{"formula": "C18H16ClN3O2", "sg": "P-1, triclinic", "xc": "r²SCAN+rVV10 shifted to the HSE06 gap", "refractive index at 589 nm (at 23° from a)": 1.69, "refractive index at 589 nm (at 38° from b)": 1.77, "refractive index at 589 nm (at 23° from c)": 2.01}
{"formula": "C8H16CdCl4N6O2", "sg": "P-1, triclinic", "xc": "r²SCAN+rVV10", "volume [Å³/atom]": 11.0}
{"formula": "PdRu5Zr6", "sg": "Immm, orthorhombic", "xc": "DFT (r2SCAN)", "wavelength (dip in reflectance) [nm]": 520, "reflectance (dip in reflectance) [%]": 45}
{"formula": "Ba2Lu(BO3)2Cl", "sg": "P21/m", "xc": "r²SCAN shifted to the HSE06 gap", "refractive index at 589 nm (at 37° from c)": 1.73, "refractive index at 589 nm (along b)": 1.79, "refractive index at 589 nm (at 31° from a)": 1.80}
{"formula": "Ge5La8P", "sg": "I-4, tetragonal", "xc": "DFT (r2SCAN)", "formation energy [eV/atom]": -1.06}
{"formula": "rhombohedral perovskite BaCeO3", "xc": "DFT (r2SCAN)", "field gradient Vzz (O) [×10²¹ V/m²]": 1.22, "field gradient's asymmetry (O)": 0.63, "quadrupole coupling size (O) [MHz]": 0.758, "highest NQR line (O) [MHz]": 0.213}
{"formula": "Fe6Ni5Cu", "sg": "Cmmm", "xc": "DFT (r2SCAN)", "magnetisation [T]": 1.79, "spin polarisation at Fermi level [%]": -47}
{"formula": "CuHfIrTi", "sg": "F-43m, cubic", "xc": "DFT (r2SCAN)", "volume [Å³/atom]": 15.9}